1. gas-phase dissociative electron attachment e⁻ + CF2=C=CF2 → C3F3⁻ + F, parent molecule: tetrafluoroallene: ωB97M-V//ωB97X-D3(BJ) (remark: not checked against measurements) thermochemical threshold E<sub>th</sub>(0 K) 2.99 eV
2. diamond cubic silicon in Fd-3m, N<sub>Si</sub>-In<sub>Si</sub> pair, charge 0, atom: N with 3 Si at 1.91 to 1.92 Å and 1 In at 2.51 Å, part of the defect: PBEsol ΔSCF on r2SCAN geometries (remark: such values missed their lab check; one k-point can split like atoms by about 0.3 eV) N 1s XPS chemical shift vs. N on the Si site (q = -1) 1.09 eV
3. anatase TiO2 in I41/amd, N on O's site, charge +2, spin 1/2, about Cs symmetry, nucleus: O with 1 N at 1.37 Å and 2 Ti at 1.96 to 2.09 Å, 1.37 Å from the atom with the most spin: r2SCAN on HSE06 geometries (remark: this charge is never the stable one) ¹⁷O quadrupole coupling constant -10.1 MHz, local spin population from Voronoi analysis 0.259 electrons
4. amorphous In-Ga oxide (In:Ga = 2:1), Ga atom (bonded to 4 O; 2.86 Å from the defect) at interstitial H (charge -1; as H on metal; nearest metals Ga at 1.5 Å, Ga at 2.6 Å, Ga at 2.9 Å, In at 2.9 Å and In at 3.3 Å): DFT-r2SCAN (remark: such values missed their lab check; a learned potential made the glass; usually not the lowest form at this charge; includes a lasting rearrangement of the glass; the sign means little, as η is near 1) quadrupole interaction constant C_Q of the ⁷¹Ga nucleus 14.1 MHz, EFG asymmetry parameter η 1
5. antipolar orthorhombic (Pbca) HfO2 with Be on 3.12% of the cation sites and compensating vacancies on 1.56% of the O sites, stress-free, one quasi-random Hf31BeO63 cell: DFT-PBEsol (remark: not checked against measurements) shortest pseudocubic lattice parameter 5.006 angstrom, second-longest pseudocubic lattice parameter 5.033 angstrom, longest pseudocubic axis 5.213 angstrom
6. amorphous In-Zn oxide (In:Zn = 1:1), O atom (bonded to 1 In and 2 Zn at 1.91 to 2.03 Å), defect-free, quenched sample 2: LAK on r2SCAN geometries (remark: such values missed their lab check; a learned potential made the glass) ¹⁷O NMR quadrupolar coupling parameter C_Q 4.08 MHz
7. aqueous-phase scission of the Si-O linkage by H<sub>3</sub>PO<sub>4</sub> in the Si(CH<sub>3</sub>)<sub>2</sub>(OH)-OSiH<sub>3</sub> cluster representing a low-κ SiCOH dielectric, reactants plus 3 explicit H2O, etchant conc. 1 M, direct non-adduct route: ωB97M-V/SMD//B3LYP-D4 (remark: this method missed its lab check) ΔE<sub>elec</sub> of the reactant complex vs. separated reactants -46.3 kJ/mol, electronic energy of the transition state relative to the separated reactants (Si-O forms, Si-O breaks and 2 H transfers) 30.3 kJ/mol, electronic energy of the post-reactive complex measured from the reactants at infinite separation -45.4 kJ/mol
8. amorphous Si3N4 with 4.3 NH2 and 4.3 NH per nm², C atom (in C5HF6O2, which has no bond to the surface; bonded to 3 F and C; one of 2 alike) of reacted hexafluoroacetylacetone (enol) (split into C5HF6O2 (with no bond to the surface) and H (on N)), coverage 0.86 per nm²: PBEsol ΔSCF on r2SCAN+rVV10 geometries (remark: not checked against measurements; one small patch, and a learned potential made the glass; the surface is metastable, as it has a lower form; other products may be lower) ΔBE(C 1s) vs. Hhfac(g) (C bonded to 3 F and C, heavy neighbors at 1.32, 1.34, 1.35, 1.54 Å) -2.66 eV
9. wurtzite AlN with Sr on 8.33% of the cation sites and Ge on 8.33% of the cation sites, stress-free, one quasi-random Al40Sr4Ge4N48 cell: DFT-r2SCAN static dielectric constant in the c-plane, strain-clamped 8.77, ε<sub>zz</sub> (static, z ∥ c) at constant strain 11.24
10. Si-O hydrolysis step in acidic wet etching of SiO<sub>2</sub> (modeled by the Si(OH)<sub>3</sub>-OSi(OH)<sub>3</sub> cluster) with aqueous H<sub>3</sub>O⁺, 4 added explicit waters, c(etchant) = 1 mol/L, associative path instead of the lowest path located: ωB97M-V/C-PCM//B3LYP-D4 (remark: this method missed its lab check; probably too high, as the hydronium must stay beside the bond) Gibbs free energy of activation ΔG‡ at 25 °C for the greatest climb from the reactants or any previously reached minimum 84.6 kJ/mol
11. EtCOOH adsorbed on bare α-Al2O3(0001), not dissociated, surface concentration 0.73E14 cm-2: r2SCAN+rVV10 (remark: at best metastable, as a reacted form is lower in r2SCAN+rVV10) net charge of the adsorbed species by Bader partitioning 0.00 e, adsorbate-induced shift of the vacuum level -0.85 eV
12. a-InGaZnO<sub>4</sub> (low density, 4.75 g/cc), O atom (neighbours Ga at 1.84 Å (which has 3 O), Zn at 1.84 Å (3 O), In at 2.07 Å (5 O); 2.57 Å from the defect) at an O vacancy holding one H (charge +1; as H on metal; the missing O was bonded to 1 Ga and 3 Zn; nearest metals Ga at 1.7 Å, Zn at 2.0 Å, Zn at 2.3 Å, Zn at 2.6 Å and Ga at 3.8 Å): LAK on r2SCAN geometries (remark: such values missed their lab check; a learned potential made the glass) ¹⁷O NMR quadrupolar coupling parameter C_Q 3.77 MHz, EFG asymmetry parameter η 0.35